formula; space group; method; result
ordered Hf₂CSe₀.₅S₀.₅; P-6m2; DFT (r2SCAN); "elastic constant (C11) 322 GPa; elastic constant (C12) 87.0 GPa; elastic constant (C13) 105 GPa; elastic constant (C33) 340 GPa; elastic constant (C44) 142 GPa"
Sm; Fm-3m; DFT (r2SCAN); "reflectance (450 nm) 56 %; reflectance (550 nm) 59 %; reflectance (633 nm) 62 %; reflectance (650 nm) 63 %"
GdO₆SbSr₂; P2₁/c; hybrid DFT (HSE06); theoretical band gap 5.61 eV
Cl₃CoTl; P6₃/mmc; r2SCAN+U; sizes of spin moments (with spin-orbit coupling, Co) 2.65 μB
Bi₂Hf₃IrZr₃; P-62m; DFT (r2SCAN); formation energy -0.55 eV per atom
AsNiS; Pmn2₁; DFT (r2SCAN); "states at the Fermi level per eV per atom of its element (Ni 3d) 0.75; states at the Fermi level per eV per atom of its element (As 4s) 0.083; states at the Fermi level per eV per atom of its element (As 4p) 0.25; states at the Fermi level per eV per atom of its element (S 3p) 0.23"
Ba5Pt2Zn5; C2/m; DFT (r2SCAN); "states at the Fermi level per eV per atom of its element (Ba 5d) 0.93; states at the Fermi level per eV per atom of its element (Pt 5d) 0.17; states at the Fermi level per eV per atom of its element (Zn 3d) 0.006"
AsGe₃La₂Pd₄; P4mm; DFT (r2SCAN); "permittivity at 633 nm (ε1) 0.96; permittivity at 633 nm (ε2) 11"